Simulation summary

| compound | space group | case | method | remark | net magnetic moment [μB/atom] | observed |
|---|---|---|---|---|---|---|
| FeRuRhGe | F-43m | - | PBEsol+SOC | - | 1.06 | - |
| BaSr2NiO4 | C2/c | at 5 GPa | r²SCAN+rVV10 | - | 0.25 | - |
| FeIr7 | Fm-3m | at 5 GPa | AM05 | not the ground state | 0.40 | - |
| Hf2FeCu | Fm-3m | - | DFT-PBEsol | - | 0.08 | - |
| Sc3Co2Pd | P4/mmm | - | hybrid DFT (HSE06) | - | 0.14 | - |
| CrRh2Sn | I4/mmm | - | MS0 | - | 0.00 | - |
| Mg2Co3Ga | R-3m | +2% biaxial strain parallel to (0001), zero out-of-plane strain | AM05 | - | 0.63 | - |
| YGdAl4 | F-43m | - | hybrid DFT (HSE06) | - | 1.29 | - |
| HfFe5 | Cmmm | - | revTPSS | - | 1.72 | - |
| Fe3Al | Fm-3m | - | LDA+SOC | - | 1.34 | saturation moment per atom 1.3 μB |
| Rh6CuNiAl4 | I4/mmm | under biaxial strain of -2.25% in the (100) plane | DFT (r2SCAN) | - | 0.16 | - |
| ordered GdAs0.2Sb0.8 | I4/mmm | keeping the Y5AsSb4 lattice | PBEsol+U | - | 3.51 | - |